Computed values

Within DD-PBE0 on HSE06 geometries, the vacancy-Mn pair (V_{N}–Mn_{Ga}) in hexagonal GaN (charge +1, spin 2, about Cs symmetry, nucleus: Ga with 4 N at 1.94 to 1.98 Å, 3.19 Å from the atom with the most spin, mean of 2 alike) (remark: the isotropic part lacks core polarization) is found to have a gallium-69 contact hyperfine constant of 17.1 MHz and an anisotropic part (A∥ − a_iso)/2 of the ⁶⁹Ga hyperfine interaction of 1.25 MHz.